Computed values

[B2GP-PLYP-D3(BJ)//ωB97X-D3(BJ)] Zr(OH)2⁺ formation from gas-phase ZrCl(OH)2 (e⁻ + ZrCl(OH)2 → Zr(OH)2⁺ + Cl + 2e⁻) (remark: not checked against measurements): minimum energy thermochemically required for the reaction at 0 K = 11.61 eV
[RPBE//rev-vdW-DF2] SiCl(ads) on Cu(111), slab area 0.9 × 10⁻¹⁴ cm² per cell (remark: lies above a mixture of thinner and denser layers in rev-vdW-DF2): adsorbate formation energy, averaged over all adsorbates at 2.2/nm², with respect to SiH4(g), HCl(g) and H2(g) = -0.66 eV
[r2SCAN ΔSCF] beta-gallium oxide [C2/m], V_O, charge 0, on the O site with 3 Ga at 1.84 to 1.94 Å, atom: Ga with 3 O at 1.88 to 1.93 Å and 1 Ga at 2.51 Å, 1.6 Å from the defect (remark: such values missed their lab check, which had only other elements): Ga 2p BE shift referenced to the same crystallographic site in the pristine host = -0.41 eV, ΔEB(Ga 2p) relative to the perfect-crystal Ga site average = -0.36 eV, initial-state component of the gallium 2p XPS chemical shift, referenced to the same crystallographic site in the defect-free host = 0.07 eV, final-state contribution to the Ga 2p core-level shift relative to the same site in the perfect crystal = -0.48 eV
[RPBE ΔSCF on r2SCAN+rVV10 geometries] Ir(111), with a quarter layer of O in fcc hollows (2×2), O atom (bonded to Mo) of intact adsorbed MoO2Cl2, coverage 0.98 per nm² (remark: not checked against measurements; a bond of the surface opens): ΔBE(O 1s) vs. O bonded to Mo in MoO2Cl2(g) (adsorbate-free surface work function Φ added) = -3.05 eV
[RPBE] interstitial B at the Σ7 (321)[-111] symmetric tilt grain boundary in bcc W, B boundary coverage Γ = 1/(0.38 nm²), extension normal to the boundary at 0 K with the in-plane lattice clamped, bicrystal with 60 sites, least width 5.5 Å and 13 Å between adjacent boundaries (remark: not checked against measurements): gain in theoretical tensile strength over the clean boundary (negative if weakened) = 17.0 %
[r2SCAN+rVV10] clean silicon (001) surface with a 2×1 reconstruction, reaction SiH2Cl2(g) → SiHCl2* + H* (dissociative adsorption; SiHCl2 goes to the Ge atom and H to the Si atom) at neighbouring atoms of two dimers in one row (bare Si and bare Ge), slab model with a 2.36 nm² lateral cell: transition-state interatomic distance of the Si–Ge bond made in the reaction = 2.78 angstrom, transition-state interatomic distance of the H–Si bond made in the reaction = 1.79 angstrom, d(Si–H) at the TS (bond cleaved) = 1.65 angstrom, lower limit of the transition-state imaginary frequency = 95 cm-1
[HISS] interstitial H near the interface of Al2O3 on Al0.25Ga0.75N(0001), 1.4 Å into the amorphous Al2O3 from interface 1, the Ga face, (0001), of Al0.25Ga0.75N against Al2O3, bonded to 1 H at charge +1, bonded to 1 Al + 1 Ga at charge -1 (remark: one site in one model; the defect moves or rebonds away from this site; its depth differs with its charge; the same calculation in HSE06 missed its lab check): E(+1/-1) − EV, with EV of Al0.25Ga0.75N = 3.39 eV
[r2SCAN+rVV10] HfO2:Ca (6.25 cat%) in the monoclinic P21/c phase with compensating V_O on 3.12% of sites, -2% biaxial strain relative to the polar phase's (001) plane, lowest-energy orientation for this phase, one Hf30Ca2O62 SQS cell: effective CN of Ca = 5.7, average bond length lav of Ca = 2.242 angstrom, effective CN of Hf = 6.5, average bond length lav of Hf = 2.102 angstrom, effective CN of O = 3.4, average bond length lav of O = 2.107 angstrom
[r2SCAN molecular dynamics] Si(111), with one Cl on each top Si atom, recoil ejection of SiCl from the surface, kick 50° from the outward normal at a random open azimuth to the group SiCl as a whole, which has 3 Si-Si bonds to the surface and whose Si lies 2.06 Å below the highest atom, 1.15 nm² cell at 0 K (remark: this method missed its lab check on differences between elements' cohesive energies; it probably has to squeeze past another atom; the threshold for a recoil of one of its atoms alone could be quite different): recoil energy threshold = 8.36 eV, Eth(recoil)/E_removal(frozen atoms) = 1.36
[r2SCAN+rVV10] SiMe2Cl2 adsorbed on bare Ru(0001), 0.99 intact molecules per nm² (remark: this method missed its lab check; at best metastable, as a reacted form is lower in r2SCAN+rVV10): adsorption energy (negative if bound) = -0.90 eV
[ωB97X-D3(BJ)] gaseous V(OH)2⁻, triplet, anion of: dihydroxovanadium (remark: a ground state's spin is unsure): V–O interatomic distance (central atom to ligand) = 1.812 angstrom, ∠O–V–O = 179 deg
[ωB97M-V//ωB97X-D3(BJ)] gaseous AlMe3(C2H4), name: (ethylene)trimethylaluminium: C(2p) character of the hole left by vertical ionisation = 78 %, Al(3p) character of the hole left by vertical ionisation = 9 %, H(1s) character of the hole left by vertical ionisation = 6 %, C(2s) character of the hole left by vertical ionisation = 5 %, root-mean-square radius of the orbital emptied on vertical ionisation = 2.0 angstrom